DFT results

r²SCAN run on (100)-oriented TaMnIrPt surface (Pmmm), TaPt-terminated, with MnIr beneath and, on the other side, MnIr-terminated, with TaPt beneath finished: mean surface energy γ = 2.54 J/m², average of the principal surface stresses (mean of both faces, tension positive) = 3.9 N/m
r²SCAN run on (001)-oriented Mn₂CoGe surface (Imm2), MnGe-terminated, with MnCo beneath and, on the other side, MnCo-terminated, with MnGe beneath finished: mean surface energy γ = 1.42 J/m², average of the principal surface stresses (mean of both faces, tension positive) = 1.3 N/m
r²SCAN run on (101̄1)-oriented SrMo₆S₈ surface (R3̄), Sr-terminated, with S beneath and, on the other side, S-terminated, with MoS beneath finished: mean surface energy γ = 0.62 J/m², average of the principal surface stresses (mean of both faces, tension positive) = -0.3 N/m
r²SCAN run on (101)-oriented Fe₃Co₄Ge surface (P4/mmm), FeGe-terminated, with 2 Co beneath and, on the other side, terminated by 2 Co, with 2 Fe beneath finished: mean surface energy γ = 2.64 J/m², average of the principal surface stresses (mean of both faces, tension positive) = 2.5 N/m
r²SCAN run on (111)-oriented Sr₂₁In₈Pb₇ surface (Fm3̄m), In-terminated, with Sr beneath and, on the other side, terminated by 3 Sr, with 3 Sr and 3 Pb beneath finished: mean surface energy γ = 0.64 J/m², average of the principal surface stresses (mean of both faces, tension positive) = 0.4 N/m
r²SCAN run on (100)-oriented B2 ScCu surface (Pm3̄m), Sc-terminated, with Cu beneath and, on the other side, Cu-terminated, with Sc beneath finished: mean surface energy γ = 1.73 J/m², average of the principal surface stresses (mean of both faces, tension positive) = 1.0 N/m
r²SCAN run on (0001)-oriented ZrNiAl surface (P6̄2m), Ni₂Al₃-terminated, with Zr₃Ni beneath and, on the other side, Zr₃Ni-terminated, with Ni₂Al₃ beneath finished: mean surface energy γ = 2.17 J/m², average of the principal surface stresses (mean of both faces, tension positive) = 2.6 N/m
r²SCAN run on (0001)-oriented ScHf₄N₅ surface (R3̄m), Sc-terminated, with N beneath and, on the other side, N-terminated, with Hf, N, Hf, N and Hf beneath finished: mean surface energy γ = 2.80 J/m², average of the principal surface stresses (mean of both faces, tension positive) = -3.3 N/m